DFT results

[r²SCAN+rVV10] BaGa2Se4 (space group I422): modulus of elasticity in shear = 19.7 GPa, modulus of elasticity = 49.4 GPa, Poisson coefficient = 0.25, density = 4.93 g/cm³, hydrostatic bulk modulus = 32.4 GPa, universal anisotropy = 0.33; vs measured: BaGa2Se4 (SrAl2Se4 type, Cccm): density = 4.78 g/cm³ (directly measured density)
[r2SCAN] orthorhombic La3PdSi2 (space group Pnma): modulus of elasticity in shear = 28.9 GPa, modulus of elasticity = 74.1 GPa, Poisson coefficient = 0.28, density = 5.94 g/cm³, hydrostatic bulk modulus = 54.8 GPa, universal anisotropy = 0.58
[r²SCAN+U] monoclinic BaCuNiF7 (space group C2): modulus of elasticity in shear = 33.9 GPa, modulus of elasticity = 87.5 GPa, Poisson coefficient = 0.29, density = 5.12 g/cm³, hydrostatic bulk modulus = 69.4 GPa, universal anisotropy = 0.43
[r2SCAN] BaMgAu2Ga2 (space group P-3m1): modulus of elasticity in shear = 30.7 GPa, modulus of elasticity = 79.8 GPa, Poisson coefficient = 0.30, density = 8.40 g/cm³, hydrostatic bulk modulus = 64.9 GPa, universal anisotropy = 0.68
[r2SCAN] orthorhombic VRuRh4 (space group Cmmm): modulus of elasticity in shear = 153 GPa, modulus of elasticity = 389 GPa, Poisson coefficient = 0.27, density = 11.5 g/cm³, hydrostatic bulk modulus = 280 GPa, universal anisotropy = 0.56
[r2SCAN] orthorhombic Sr2PtGe3 (space group Pmm2): modulus of elasticity in shear = 33.9 GPa, modulus of elasticity = 85.9 GPa, Poisson coefficient = 0.27, density = 6.58 g/cm³, hydrostatic bulk modulus = 58.0 GPa, universal anisotropy = 0.57
[r2SCAN] hexagonal Sc3Pd2Zn3 (space group P-62m): modulus of elasticity in shear = 29.6 GPa, modulus of elasticity = 80.3 GPa, Poisson coefficient = 0.36, density = 6.28 g/cm³, hydrostatic bulk modulus = 93.3 GPa, universal anisotropy = 0.30
[r²SCAN+rVV10] monoclinic Ba2AuGaN (space group P21/m): modulus of elasticity in shear = 14.0 GPa, modulus of elasticity = 37.3 GPa, Poisson coefficient = 0.33, density = 7.03 g/cm³, hydrostatic bulk modulus = 33.3 GPa, universal anisotropy = 0.96
[r2SCAN] trigonal CaIrTeO6 (space group P-31c): modulus of elasticity in shear = 55.0 GPa, modulus of elasticity = 142 GPa, Poisson coefficient = 0.29, density = 6.42 g/cm³, hydrostatic bulk modulus = 98.9 GPa, universal anisotropy = 0.78
[r2SCAN] Ti2Mn3Ge (space group P63/mmc): modulus of elasticity in shear = 92.2 GPa, modulus of elasticity = 209 GPa, Poisson coefficient = 0.13, density = 6.51 g/cm³, hydrostatic bulk modulus = 95.3 GPa, universal anisotropy = 0.05
[r2SCAN] orthorhombic Sc6Pd5Ag (space group Immm): modulus of elasticity in shear = 37.1 GPa, modulus of elasticity = 101 GPa, Poisson coefficient = 0.35, density = 6.92 g/cm³, hydrostatic bulk modulus = 116 GPa, universal anisotropy = 0.16
[r2SCAN] hexagonal La2GaAl2Ge (space group P-6m2): modulus of elasticity in shear = 55.4 GPa, modulus of elasticity = 133 GPa, Poisson coefficient = 0.20, density = 5.44 g/cm³, hydrostatic bulk modulus = 71.0 GPa, universal anisotropy = 0.19
[r2SCAN] orthorhombic PdTeO4 (space group Pbcn): modulus of elasticity in shear = 72.7 GPa, modulus of elasticity = 190 GPa, Poisson coefficient = 0.31, density = 6.86 g/cm³, hydrostatic bulk modulus = 164 GPa, universal anisotropy = 0.61
[r2SCAN] orthorhombic AgCu2GaS4 (space group Pmn21): modulus of elasticity in shear = 19.8 GPa, modulus of elasticity = 54.7 GPa, Poisson coefficient = 0.38, density = 4.67 g/cm³, hydrostatic bulk modulus = 78.3 GPa, universal anisotropy = 0.61
[r2SCAN] monoclinic Pd2Pt3Al2 (space group C2/m): modulus of elasticity in shear = 33.9 GPa, modulus of elasticity = 94.6 GPa, Poisson coefficient = 0.39, density = 13.6 g/cm³, hydrostatic bulk modulus = 118 GPa, universal anisotropy = 9.6
[r²SCAN+rVV10] C3H6N8Na2O4 (space group P-1): modulus of elasticity in shear = 9.6 GPa, modulus of elasticity = 25.8 GPa, Poisson coefficient = 0.34, density = 1.86 g/cm³, hydrostatic bulk modulus = 20.0 GPa, universal anisotropy = 6.0